First-principles data

The (1 1 4) surface of scheelite-type strontium molybdate(VI) was studied in r2SCAN+rVV10, where its surface energy equals 0.79 J/m². Within r²SCAN, the (0 1 1) surface of SrZnO2 (strontium zincate) (Pnma, orthorhombic) is found to have a surface energy of 1.21 J/m². The (100) surface of LiBa16Ag7Sc8O32 (I4/mmm) was studied in r²SCAN, where its surface energy equals 1.11 J/m². The (112) surface of LaSe2 (P21/c) was studied in r2SCAN+rVV10, where its surface energy equals 0.75 J/m². Within r²SCAN, the (010) surface of Hf2Rh5Ga (Pbam) is found to have a surface energy of 2.38 J/m². The (11-21) surface of KZnBi (P-6m2) was studied in RPBE, where its surface energy equals 0.23 J/m². the Be2Hf (11-22) surface (P6/mmm, hexagonal) was studied in r²SCAN, where its surface energy equals 2.33 J/m². Within r2SCAN+rVV10, the Zn3MgTe4 (1 1 0) surface (I-42m, tetragonal) is found to have a surface energy of 0.44 J/m². Within r²SCAN, the Tl6Te3S (1 2 1) surface (P21/c, monoclinic) (remark: perhaps lowered by a distortion) is found to have a surface energy of 0.12 J/m². Within r²SCAN, the Al4Co3 (11-20) surface (R-3m, rhombohedral) is found to have a surface energy of 1.98 J/m². Within r²SCAN, the (010) surface of YFeSi2 (Cmcm) is found to have a surface energy of 1.49 J/m². the Al2Co3B2 (0 1 0) surface (Cmmm, orthorhombic) was studied in r²SCAN, where its surface energy equals 1.94 J/m². Within r2SCAN+U, the O3-type sodium chromium oxide (0001) surface is found to have a surface energy of 1.35 J/m². The (11-23) surface of Si2BAs (R3m) was studied in r2SCAN+rVV10 (remark: may be polar), where its surface energy equals 1.36 J/m². the rhombohedral lanthanum aluminum oxide (10-14) surface (R-3c, rhombohedral) was studied in r2SCAN+rVV10, where its surface energy equals 1.78 J/m². Within r2SCAN+U+rVV10, the WFeLaCaO6 (1 -1 2) surface (P1, triclinic) is found to have a surface energy of 1.36 J/m².